Computed values

crystal & case & theory & q_Hirshfeld(La) [e] & OH group charge (Hirshfeld) [e] & net Hirshfeld charge of each ethoxy ligand [e] \\
\hline
gaseous La(OH)(OEt)2 & name: diethoxo(hydroxo)lanthanum & ωB97X-D3(BJ) & 1.05 & -0.36 & -0.34 \\